Computed values

Formula, Space group, Case, Functional, Remark, Result
short-circuited Cu(111)/wurtzite AlN(0001)/Cu(111) capacitor, -, "8 cation layers, fcc copper pseudomorphic to the film, single ferroelectric domain, abrupt junctions", PBEsol with a finer k-mesh on r2SCAN+rVV10 geometries, the same calculation in HSE06 missed its lab check, electron Schottky barrier height with polarization pointing away from the interface 2.69 eV; electron Schottky barrier height with polarization pointing toward the interface 2.30 eV; hole Schottky barrier height with polarization pointing away from the interface 1.52 eV; hole SBH at the interface on the head side of the polarization vector 1.91 eV
amorphous In-Ga-Zn oxide (In:Ga:Zn = 4:2:3), -, "O atom (bonded to 1 In, 1 Ga and 1 Zn at 1.85 to 2.18 Å), defect-free, quenched sample 4", HSE06 on r2SCAN geometries, such values missed their lab check; a learned potential made the glass, ¹⁷O quadrupole coupling constant (C_Q) 4.92 MHz
O-site vacancy in 2:1 In:Ga amorphous oxide (cation atomic ratio), -, "sample #6, 180 atoms", r2SCAN meta-GGA, a learned potential made the glass; not checked against measurements; corrected for the glass's own relaxation, "long-range diffusion barrier relative to the most stable site, q = +2 1.70 eV"
gas-phase reaction SiH3(NiPr2) + NH3 → SiH2(NH2)(NiPr2) + H2, -, -, PBE0-D3(BJ), not checked against measurements; the barrier from the reactants' complex may be much higher, "single-step enthalpy of the transition state relative to separated reactants at 298 K 136.4 kJ/mol; entropy of activation at 298 K and 1 bar (elementary step, from separated reactants) -165 J/(mol K)"
bare α-Al2O3(0001), -, "C atom (in C4H10AlO; bonded to 3 H and Al, and to Al of the surface) of reacted AlMe2(OiPr) (split into C4H10AlO (on Al and O) and CH3 (on Al)), coverage 0.73 per nm²", r2SCAN ΔSCF on r2SCAN+rVV10 geometries, "its lab check passed, but had no case like this; other products may be lower", C 1s core-electron binding energy (CEBE) from the adsorbate-free substrate's vacuum level on a scale anchored to one measured line 289.76 eV
isolated slab of 4 cation layers cleaved from bulk rutile SnO2 (P42/mnm) along the (110) plane, -, zero adsorbate coverage, PBEsol on r2SCAN+rVV10 geometries, not checked against measurements, surface formation energy (mean of both faces) 1.14 J/m²; energy relative to bulk rutile (P42/mnm) 381.1 meV per cation; magnitude of the vacuum potential step across the slab 0.00 eV
wurtzite AlN, "P63mc, #186", "complex of a Si dopant on an Al site and a B dopant on an Al site, lowest-energy structure taken separately for each charge", HSE06 hybrid DFT, not checked against measurements, "hydrostatic strain-induced shift in formation energy for charge state q = +1 at ΔV/V = -1.5%, with EF at the valence band maximum -218 meV; hydrostatic strain-induced shift in formation energy for charge state q = +1 at ΔV/V = +1.5%, with EF at the valence band maximum 203 meV; ΔE_form (+2% biaxial strain, (001) plane, q = +1, EF at VBM) 486 meV; change in defect formation energy at -1% strain under uniaxial stress along [100] for charge state +1, most favorable orientation, Fermi level at the VBM -155 meV; change in defect formation energy at +1% strain under uniaxial stress along [100] for charge state +1, most favorable orientation, Fermi level at the VBM 57 meV"
gas-phase dissociative electron attachment e⁻ + AlCl(NHtBu) → Al(NHtBu) + Cl⁻, -, -, CCSD(T)//ωB97X-D3(BJ), not checked against measurements, thermochemical reaction threshold ΔE(0 K) -0.22 eV